First-principles data

According to r2SCAN, monoclinic Sr₃LuScO₆ (C2) has a shear modulus of 53 GPa and a Young's modulus E of 135 GPa.